{"compound": "CaAgBi", "space_group": "Cmc21", "system": "Mg substituting for Ag, 1 in 8", "method": "r2SCAN", "a-axis lattice constant [Å]": 4.887, "unit cell dimension b [Å]": 8.493, "length of lattice vector c [Å]": 7.753, "average nearest-neighbor distance at the 7-coordinate dopant site [Å]": 3.124, "per-atom volume change ΔV/V0 [%]": 0.746}
{"compound": "Sc₃MnNi₆Cu₆", "space_group": "No. 146", "method": "PET-OMat-S (machine-learned potential)", "Voigt–Reuss–Hill shear modulus [GPa]": 25.86, "VRH Young's modulus [GPa]": 72.23, "highest Γ-point phonon frequency of the simulation cell [cm^-1]": 289.6, "mixing energy relative to Sc₂Ni₃Cu₃ and Mn₂Ni₃Cu₃ in the R32 structure [meV/atom]": -3.750, "polycrystalline Poisson's ratio ν (Hill average)": 0.397, "longitudinal acoustic velocity (polycrystalline average) [km/s]": 4.576}
{"compound": "WAlN₂", "space_group": "No. 156", "system": "(112̄0) facet, 7.5 Å film", "method": "PBEsol", "density of states within about 0.2 eV of the Fermi energy [states/eV per atom]": 0.234}
{"compound": "ZrNiSi", "space_group": "P63mc", "system": "(11-20) surface, 4.0 Å film", "method": "PBEsol", "mean nearest-neighbour distance [Å]": 2.353, "slab thickness d between the centres of the outermost atoms [Å]": 2.015, "shortest interatomic distance [Å]": 2.344}